Calculated properties

loss of one H atom from adsorbed CH2CHC(O)CHCHC to the Rh(211) surface, leaving CH2CHC(O)CHCC* and H* by r²SCAN+rVV10//rev-vdW-DF2 (remark: not checked against measurements; the slab's lower magnetic state isn't used) => reaction energy E_rxn, non-interacting separate adsorbates -0.03 eV
the reaction CH4* → CH3* + H* on Mo(321) by r²SCAN+rVV10//rev-vdW-DF2 (remark: not checked against measurements) => reaction energy E_rxn, non-interacting separate adsorbates -1.04 eV